Calculated properties

1. Y3MoO6 (R-3): hybrid DFT (HSE06) (remark: doubtful) largest local magnetic moment (spin contribution) 2.500 μ_B
2. MgNiO2 (Pmmm): DFT (r2SCAN) largest local magnetic moment (spin contribution) 1.578 μ_B